Computed values

PBEsol gives oxygen-site nitrogen (NO) (next to 4 Ga) in MgGa5O8 (#216) (with 6.25% nitrogen) a density of states within about 0.4 eV of the Fermi level of 0.051 states/eV per atom.

r²SCAN gives titanium-site hafnium (HfTi) in TiNbCo6 (#225) (1/4 substitution) (remark: doubtful) a substitution energy of 0.25 eV.

TM predicts that neutral oxygen in an interstitial position (O(i)) in Y3Ir2Ga9 (#12) (calculated in a cell of 28 atoms) has a density of states within about 0.4 eV of the Fermi level of 0.268 states/eV per atom.

SevenNet-l3i5+D3(BJ) (machine-learned potential) gives tellurium-site bismuth (BiTe) in magnesium telluride (MgTe) (#166) (1/14 substitution) a substitution energy of 1.77 eV.